Calculated properties

r2SCAN+rVV10 gives Na4Ca2GeAs4 (Cc) an average volume per atom of 24.8 Å3/atom. r2SCAN+U gives monoclinic VTiO$_{4}$ (C2) an average volume per atom of 11.2 Å3/atom. DFT-r2SCAN predicts that La2Mg3Ga2 (C2/m) has an average volume per atom of 25.5 Å3/atom. DFT-r2SCAN predicts that orthorhombic Zn$_{2}$CaBa (Amm2) has an average volume per atom of 31.3 Å3/atom. DFT-r2SCAN gives LaNi3AuGa (P2/m) an average volume per atom of 16.0 Å3/atom. DFT-r2SCAN predicts that monoclinic Pd$_{3}$Ni$_{2}$Co$_{4}$ (C2/m) has an average volume per atom of 12.3 Å3/atom. DFT-r2SCAN gives trigonal Cu$_{2}$Mg$_{2}$Ca$_{3}$P$_{4}$ (P$\bar{3}$m1) an average volume per atom of 19.7 Å3/atom. DFT-r2SCAN predicts that orthorhombic Ti$_{2}$HfC (Cmmm) has an average volume per atom of 15.6 Å3/atom. DFT-r2SCAN gives tetragonal Ga$_{2}$CuRh$_{4}$Co (P4/mmm) an average volume per atom of 13.1 Å3/atom. DFT-r2SCAN predicts that BaLaAg5Al5 (Pmmm) has an average volume per atom of 20.8 Å3/atom. DFT-r2SCAN predicts that tetragonal Sn$_{6}$Cu$_{3}$La$_{2}$ (I4mm) has an average volume per atom of 24.0 Å3/atom. DFT-r2SCAN gives monoclinic Nb$_{3}$Sc$_{2}$MgN$_{6}$ (C2/m) an average volume per atom of 10.8 Å3/atom. DFT-r2SCAN predicts that La3Pa2UN6 (C2/m) has an average volume per atom of 16.6 Å3/atom. DFT-r2SCAN predicts that Dy4RhCd (F-43m) has an average volume per atom of 25.7 Å3/atom. r2SCAN+U gives BiNiIrO6 (P42nm) an average volume per atom of 11.7 Å3/atom. r2SCAN+rVV10 predicts that orthorhombic AgLuEuTe$_{3}$ (Cmcm) has an average volume per atom of 29.1 Å3/atom. DFT-r2SCAN gives CaPd5In2 (Immm) an average volume per atom of 19.0 Å3/atom. DFT-r2SCAN predicts that tetragonal Ni$_{4}$HoAs$_{2}$ (P4$_{2}$/mnm) has an average volume per atom of 13.7 Å3/atom. DFT-r2SCAN predicts that BaNi4As2 (R-3m) has an average volume per atom of 16.4 Å3/atom. DFT-r2SCAN predicts that monoclinic Al$_{11}$RuCa (C2/m) has an average volume per atom of 16.8 Å3/atom. r2SCAN+rVV10 gives monoclinic PaTmSe$_{4}$ (C2/m) an average volume per atom of 29.5 Å3/atom. DFT-r2SCAN predicts that TlWAsO6 (Ima2) has an average volume per atom of 13.5 Å3/atom. DFT-r2SCAN predicts that monoclinic Cu$_{3}$IrY$_{3}$ (C2/m) has an average volume per atom of 20.3 Å3/atom. DFT-r2SCAN predicts that orthorhombic AlPd$_{4}$La (Cmmm) has an average volume per atom of 18.2 Å3/atom. DFT-r2SCAN gives monoclinic BiSn$_{4}$Co (C2/c) an average volume per atom of 26.2 Å3/atom. DFT-r2SCAN predicts that monoclinic Ag$_{2}$Cu$_{2}$La$_{3}$ (C2/m) has an average volume per atom of 25.4 Å3/atom. DFT-r2SCAN gives YPdGa3 (Pnma) an average volume per atom of 18.5 Å3/atom. DFT-r2SCAN gives TiNi4Zn (F-43m) an average volume per atom of 11.8 Å3/atom. r2SCAN+rVV10 predicts that monoclinic TaFeTe$_{4}$ (C2/m) has an average volume per atom of 25.6 Å3/atom. DFT-r2SCAN predicts that orthorhombic WTaZr (Imma) has an average volume per atom of 19.3 Å3/atom. DFT-r2SCAN gives triclinic InRbAs$_{2}$O$_{7}$ (P$\bar{1}$) an average volume per atom of 15.8 Å3/atom. DFT-r2SCAN predicts that Hf4AgIn5 (P4/mmm) has an average volume per atom of 21.0 Å3/atom.